First-principles data

β-B₂Mo in R3̄m, no. 166, Pd(Mo), 12.5% Pd substitution; r2SCAN; D(E) averaged from about 0.4 eV below to about 0.4 eV above EF: 0.351 states/eV per atom
yttrium copper silicide (YCuSi) in P6̄m2, no. 187; r²SCAN+SOC; D(E) averaged from about 0.4 eV below to about 0.4 eV above EF: 0.534 states/eV per atom
UFe3B2 in P6/mmm; r2SCAN; D(E) averaged from about 0.4 eV below to about 0.4 eV above EF: 0.604 states/eV per atom
Zr-Co-Sn compound Zr₆CoSn₂ in P6̄2m, no. 189, Zr(Sn)×, 27-atom supercell; PBEsol; D(E) averaged from about 0.4 eV below to about 0.4 eV above EF: 1.026 states/eV per atom
Au-Cu-Zn compound Au₁₂Cu₃Zn in P4/mmm, no. 123; AM05; D(E) averaged from about 0.4 eV below to about 0.4 eV above EF: 0.286 states/eV per atom
La4Ni3Sb8 in Fmm2; TASK; D(E) averaged from about 0.4 eV below to about 0.4 eV above EF: 0.508 states/eV per atom
barium iridium tin germanide (BaIrSnGe) in P4/nmm, no. 129; r2SCAN; D(E) averaged from about 0.4 eV below to about 0.4 eV above EF: 0.382 states/eV per atom
Nb2CrMn in Fm-3m; SOGGA11; D(E) averaged from about 0.4 eV below to about 0.4 eV above EF: 0.796 states/eV per atom
A15 GeMo₃, Nb(Ge), 1 in every 8 substituted; r2SCAN; D(E) averaged from about 0.4 eV below to about 0.4 eV above EF: 0.535 states/eV per atom
Ag-Cu compound Ag₅Cu₃ in R3̄m, no. 166, Pd(Ag) (site 2 of 3), 1 in every 20 substituted; r2SCAN; D(E) averaged from about 0.4 eV below to about 0.4 eV above EF: 0.266 states/eV per atom
Ta-V-Cr-Co compound TaV₃Cr₂Co₂ in I4mm, no. 107; r2SCAN (remark: doubtful: the average over energy may be far from the value at the Fermi level itself, and can even change the other way); D(E) averaged from about 0.4 eV below to about 0.4 eV above EF: 0.725 states/eV per atom
Pd-Cu-Sn compound Pd₂CuSn in P4/mmm, no. 123, Sn(Cu)×, 32-atom supercell; r²SCAN+D3(BJ)-ATM; D(E) averaged from about 0.4 eV below to about 0.4 eV above EF: 0.423 states/eV per atom
TiRu2Ni2Al3 in Cm, Mo substituting for Ti, 1 in 4; PBEsol (remark: doubtful: it relaxed to a cell whose proportions differ from the given one's by over 8%); D(E) averaged from about 0.4 eV below to about 0.4 eV above EF: 0.540 states/eV per atom
Ru3CoAl4 in P4/mmm; LDA; D(E) averaged from about 0.4 eV below to about 0.4 eV above EF: 0.708 states/eV per atom
barium iron aluminum oxide (Ba₃Fe₂AlO₉) in P3̄m1, no. 164; LDA; D(E) averaged from about 0.4 eV below to about 0.4 eV above EF: 0.303 states/eV per atom; spin polarization around the Fermi energy: 6.15 %; largest local spin magnetic moment μ_spin: 2.708 μB
WTiMo2Se8 in Imm2; HISS; D(E) averaged from about 0.4 eV below to about 0.4 eV above EF: 0.173 states/eV per atom
Ta4WC2N3 in P3m1, Nb substituting for Ta (site 2 of 4), 1 in 16; HSE06; D(E) averaged from about 0.4 eV below to about 0.4 eV above EF: 0.222 states/eV per atom
Ru-Rh compound RuRh₄ in C2/m, no. 12, V(Rh)×, 30-atom supercell; r²SCAN+rVV10; D(E) averaged from about 0.4 eV below to about 0.4 eV above EF: 1.184 states/eV per atom
Mg-Sc-Cu compound Mg₃Sc₄Cu in P4/mmm, no. 123, Mg(Sc)× (13-fold site), 32-atom supercell; r2SCAN; D(E) averaged from about 0.4 eV below to about 0.4 eV above EF: 0.886 states/eV per atom
La-Pt-Al compound LaPt₃Al₂ in Cmcm, no. 63, V(La)×, 24-atom supercell; optB88-vdW; D(E) averaged from about 0.4 eV below to about 0.4 eV above EF: 0.388 states/eV per atom
yttrium palladium phosphide (Y₂Pd₆P₃) in P31m, no. 157, S(P), 1 in every 9 substituted; r²SCAN+D3(BJ)-ATM; D(E) averaged from about 0.4 eV below to about 0.4 eV above EF: 0.419 states/eV per atom
CoGdNaO₆W in P2₁, no. 4, Li(Co), 1 in every 4 substituted; HSE06; D(E) averaged from about 0.4 eV below to about 0.4 eV above EF: 0.000 states/eV per atom; total spin moment ms of the cell: 38 μB; largest local spin magnetic moment μ_spin: 6.947 μB
N₂TeU₂ in I4/mmm, no. 139, C(N), 1 in every 10 substituted; LDA; D(E) averaged from about 0.4 eV below to about 0.4 eV above EF: 1.818 states/eV per atom; spin polarization around the Fermi energy: 80.50 %; total spin moment ms of the cell: 18.91 μB; largest local spin magnetic moment μ_spin: 1.441 μB
B2 CoFe, In(Co), 1 in every 16 substituted; r2SCAN; D(E) averaged from about 0.4 eV below to about 0.4 eV above EF: 0.469 states/eV per atom; spin polarization around the Fermi energy: -45.99 %; total spin moment ms of the cell: 75.23 μB; largest local spin magnetic moment μ_spin: 3.105 μB